Simulation summary

r2SCAN predicts that Y4Zn3Sn (R-3m) has a states at Fermi level with spin-orbit coupling of 0.63 per eV per atom.
r2SCAN gives Ir (R-3m, no. 166) an interband ε2 (3 eV) of 22 and an interband ε2 (5 eV) of 7.6.
r2SCAN gives Mn3Pd2Au4 (P-1, no. 2) a mean Bader basin volume (Mn) of 11.4 Å³, a mean Bader basin volume (Pd) of 17.0 Å³ and a mean Bader basin volume (Au) of 19.4 Å³.
r2SCAN gives BaAgZn2 (Pmmn, no. 59) an interband ε2 (0.5 eV) of 71, an interband ε2 (0.75 eV) of 32, an interband ε2 (1 eV) of 23, an interband ε2 (1.25 eV) of 17, an interband ε2 (1.5 eV) of 15 and an interband ε2 (2 eV) of 10.
r2SCAN+rVV10 predicts that BiGaAl2S6 (C2/c, no. 15) has a hole mass (at 2° from [10−1]) of 1.2 m_e, a hole mass (at 25° from the normal to the ab plane) of 4.0 m_e and a hole mass (along b) of 5.0 m_e.
r2SCAN gives C14 LuRu2 a log moment slope with log volume of 18.5 and a hydrostatic bulk modulus of 190 GPa.
r2SCAN gives Ba4Pt2In3 (C2/m) a width of hyperbolic range of 0.00 eV and a mean interband ε2 from 800 to 2500 nm of 32.
r2SCAN gives Bi2MgRuO6 (P21/c, no. 14) a hole mass (at 23° from the normal to the bc plane) of 6.0 m_e, a hole mass (along b) of 17 m_e and a hole mass (at 3° from [10−1]) of 26 m_e.